Q: What does LAK on r2SCAN geometries give for a Ga atom (bonded to 5 O; 2.99 Å from the defect) at an O vacancy holding two H (charge 0; as two H on metals; the missing O was bonded to 2 In, 1 Ga and 1 Zn; nearest metals Ga at 2.1 Å, In at 2.2 Å, Zn at 2.3 Å, In at 2.5 Å and Zn at 3.2 Å) in InGaZnO4 in the amorphous state (remark: such values missed their lab check; a learned potential made the glass)?
A: The quadrupole coupling C_Q of ⁷¹Ga is -17.4 MHz.

Task: estimate the LAK on r2SCAN geometries result for a Ga atom (bonded to 4 O; 3.20 Å from the defect) at interstitial H (charge -1; as a hydroxyl; nearest metals Ga at 2.5 Å, Ga at 2.6 Å, Ga at 2.6 Å, Ga at 2.7 Å and Ga at 2.8 Å) in a-Ga-Zn-O (cation ratio Ga:Zn = 5:1) (remark: such values missed their lab check; a learned potential made the glass; metals trap two of the electrons, and in HSE06 such forms are almost never as stable as charge +1).
Answer: quadrupole coupling C_Q of ⁷¹Ga 15.5 MHz

Q: What does HSE06 on r2SCAN geometries give for a Ga atom (bonded to 4 O at 1.79 to 1.88 Å) in a-Ga-Zn-O (cation ratio Ga:Zn = 2:1) (non-defective cell, melt-quench realization 2) (remark: such values missed their lab check; a learned potential made the glass)?
A: The quadrupole coupling C_Q of ⁷¹Ga is 19.6 MHz.

Q: What does r2SCAN meta-GGA give for a Ga atom (bonded to 4 O; 2.63 Å from the defect) at interstitial H (charge -1; as a hydroxyl; nearest metals Ga at 2.6 Å, In at 2.6 Å, Ga at 2.6 Å, In at 2.7 Å and Ga at 3.1 Å) in amorphous In-Ga-Zn-O (In:Ga:Zn = 2:2:1) (remark: such values missed their lab check; a learned potential made the glass; it may ionize in a larger cell; metals trap two of the electrons, and in HSE06 such forms are almost never as stable as charge +1)?
A: The quadrupole coupling C_Q of ⁷¹Ga is -11.0 MHz and the field-gradient asymmetry η is 0.13.

Task: estimate the r2SCAN meta-GGA result for a Ga atom (bonded to 5 O at 1.85 to 2.09 Å) in Ga2O3 in the amorphous state (non-defective cell, melt-quench realization 4) (remark: such values missed their lab check; a learned potential made the glass; the sign means little, as η is near 1).
Answer: quadrupole coupling C_Q of ⁷¹Ga -9.1 MHz and field-gradient asymmetry η 0.96

Task: estimate the HSE06 on r2SCAN geometries result for a Ga atom (bonded to 6 O at 1.86 to 2.15 Å) in a-In-Ga-O (cation ratio In:Ga = 1:1) (non-defective cell, melt-quench realization 3) (remark: such values missed their lab check; a learned potential made the glass).
Answer: quadrupole coupling C_Q of ⁷¹Ga -24.3 MHz

Task: estimate the r2SCAN meta-GGA result for a Ga atom (bonded to 5 O; to 6 O without the defect; 3.89 Å from the defect) at an O vacancy (charge 0; the missing O was bonded to 2 In and 2 Ga; nearest metals In at 2.0 Å, In at 2.0 Å, Ga at 2.1 Å, Ga at 2.5 Å and Ga at 3.1 Å) in a-In-Ga-O (cation ratio In:Ga = 1:5) (remark: such values missed their lab check; a learned potential made the glass).
Answer: quadrupole coupling C_Q of ⁷¹Ga 10.8 MHz and field-gradient asymmetry η 0.62

Task: estimate the r2SCAN meta-GGA result for a Ga atom (bonded to 4 O at 1.83 to 1.88 Å) in amorphous In-Ga-Zn oxide (In:Ga:Zn = 3:2:1) (defect-free, quenched sample 1) (remark: such values missed their lab check; a learned potential made the glass).
Answer: quadrupole coupling C_Q of ⁷¹Ga 17.7 MHz and field-gradient asymmetry η 0.64